DFT results

We ran r2SCAN+SOC on a neutral Cu vacancy in CuAsSe (Pnma) (24-atom cell) and found that its average DOS within approximately ±0.4 eV of the Fermi level is 0.213 states/eV per atom.

When the (110) monoclinic Ba4PoI4 surface (C2/m) (9.2 Å thick film) is calculated with DFT-r2SCAN, the ionisation energy is 2.6 eV.

We ran DFT-PBEsol on Mn substituting for Mg in Mg3Pd2AuGa3 (P-62m) (1 in 9) and found that its average DOS within approximately ±0.4 eV of the Fermi level is 0.340 states/eV per atom, its spin polarization P close to the Fermi level is -3.92 %, its cell spin magnetic moment is 4.064 μB and its largest on-site spin moment is 3.823 μB.

We ran rMS-RPBEl on substitutional As on the Se site (next to 1 Hf and 2 Ti) in a sheet of VTi2Hf2Se10 (x_As = 10%) and found that its average DOS within approximately ±0.4 eV of the Fermi level is 0.326 states/eV per atom, its spin polarization P close to the Fermi level is 31.69 %, its cell spin magnetic moment is 1.01 μB and its largest on-site spin moment is 1.258 μB.

When the (100) tetragonal Co2BaB2 surface (I4/mmm) (12.6 Å thick film) is calculated with DFT-r2SCAN, the computed band gap Eg is 0.0 eV.

We ran DFT-r2SCAN on a neutral Al vacancy (site 7 of 7) in rhombohedral Al7InP2As6 (R3m) (48-atom supercell, referenced to the pure elements) and found that its energy of formation is 4.7 eV.

When a (010) film of TiPd (about 11 Å thick (on the ordered crystal's own axes)) is calculated with DFT-r2SCAN, the electron work function is 4.2 eV.

We ran HSE12+SOC on cubic Nb5Ta3 (Im-3m) and found that its V/N is 18 Å³ per atom.